Computed values

1. gaseous GeF4(PMe3), name: tetrafluoro(trimethylphosphine)germanium: ωB97M-V without VV10//ωB97X-D3(BJ) permanent electric dipole moment 8.54 D
2. the gas-phase dissociative electron attachment e⁻ + HfCl4(SMe2) → HfCl3(SMe2) + Cl⁻: ωB97M-V//ωB97X-D3(BJ) (remark: not checked against measurements) reaction threshold energy from thermochemistry at 0 K 1.55 eV